According to MACE-MPA-0 (machine-learned potential), P substituting for Ge (site 1 of 8) in SnGe8Si3 [P3m1] (1 in 32) has an energy of substitution of -0.05 eV.